First-principles data

fergusonite lutetium orthotantalate (C2/c), substitutional rhenium impurity at the lutetium site, doped with 25% rhenium
functional: DFT (r2SCAN)
remark: doubtful: the result may have an error that comes from the set-up or the analysis
max. atomic spin moment m_s: 1.208 μ_B

Gd2BiO2 (Fmmm)
functional: hybrid DFT (HSE06)
max. atomic spin moment m_s: 6.851 μ_B